Within HSE, the barium magnesium oxide BaMgO2 (P4/nmm, #129) (at a pressure of 4 GPa) is found to have a calculated smallest direct gap of 4.410 eV.
Ta4W3Al intermetallic (Pmmm, #47) was studied in SOGGA, where its volume equals 16.5 Å³/atom.
Within GGA-PBEsol, Cu2TlBSe4 (I-4, #82) is found to have a formation energy of -0.13 eV/atom.
Li4Cl3Br (Pm-3m) was studied in r2SCAN+D3(BJ), where its mean electronic relative permittivity equals 2.960, its long-wavelength refractive index (mean over directions) equals 1.720 and its birefringence (extraordinary less ordinary index) equals 0.000.
Fe3Al intermetallic (Fm-3m, #225) (-1% biaxial strain parallel to (001)) was studied in MEAM (force field) (remark: without LO-TO splitting), where its highest zone-center phonon frequency equals 346 cm-1.
zinc-blende GaAs (sheared by +1.5% between the [110] and [001] axes) was studied in r2SCAN+D3(BJ), where its energy relative to the unstrained cell equals 0.936 meV/atom and its shear stress equals 0.910 GPa.
the indium gallium aluminum nitride In3GaAlN5 (R3m, #160) ((10-10) in-plane biaxial strain of +3%, no out-of-plane cell relaxation) was studied in evGW0@r2SCAN, where its calculated smallest direct gap equals 0.586 eV.
Within r²SCAN, Be4SiGe (R-3m, #166) is found to have a density of states within about 0.2 eV of the Fermi level of 0.106 states/eV per atom.
Within GGA-PBEsol, the strontium magnesium oxide SrMgO2 (R-3m, #166) (remark: doubtful) is found to have a mean lattice thermal conductivity at 300 K of 4.817 W/(m K), a lattice thermal conductivity across the c axis at 300 K of 4.133 W/(m K), a lattice thermal conductivity along the c axis at 300 K of 6.184 W/(m K) and a mean lattice thermal conductivity at 300 K with a single isotope of each element of 4.834 W/(m K).
MgLiAgTiSe4 (I-4, #82) was studied in vdW-DF, where its formation energy equals -1.05 eV/atom.
Within r2SCAN+rVV10, the zinc indium titanium oxide ZnIn2TiO6 (R3, #146) (-3% strain applied along the [0001] axis) is found to have a calculated band gap of 2.84 eV.
SnGe (F-43m) (at 1 GPa) was studied in WC, where its volume equals 28.0 Å³/atom.
Within LDA, Pb4Te4SeS (P2/m, #10) is found to have a density of states within about 0.2 eV of the Fermi level of 0.657 states/eV per atom.
Pb2SnSTe2 (P3m1) (at 3 GPa) was studied in LDA (remark: without LO-TO splitting), where its highest zone-center phonon frequency equals 192 cm-1.
the rhodium gallium sulfide RhGaS (Pmn2_1, #31) (ε = +2% along [010], all other strain components zero) was studied in HSE (remark: without LO-TO splitting), where its highest zone-center phonon frequency equals 410 cm-1.
Within r²SCAN, Ti3V3C2N4 (P3m1, #156) is found to have a volume of 9.2 Å³/atom.